First-principles data

DFT-r2SCAN predicts that Ca4AuZn3 [Pmm2] has an electric field gradient Vzz at Au of 15.9 ×10²¹ V/m², a gold electric field gradient (EFG) asymmetry parameter of 0.89, a magnitude of the Au quadrupole coupling constant of 211 MHz and a frequency of the uppermost Au NQR line of 118 MHz.

r2SCAN+rVV10 predicts that Tl2PbHgBr6 [R3] has an electric field gradient Vzz at Hg of 3.09 ×10²¹ V/m², a mercury electric field gradient (EFG) asymmetry parameter of 0.00, a magnitude of the Hg quadrupole coupling constant of 28.9 MHz and a frequency of the uppermost Hg NQR line of 14.4 MHz.

DFT-r2SCAN gives InIrO4 [I41md] an electric field gradient Vzz at Ir of 33.9 ×10²¹ V/m² and an iridium electric field gradient (EFG) asymmetry parameter of 0.24.

DFT-r2SCAN gives RuRh5Pt2 [I4/mmm] an electric field gradient Vzz at Pt of 3.65 ×10²¹ V/m² and a platinum electric field gradient (EFG) asymmetry parameter of 0.00.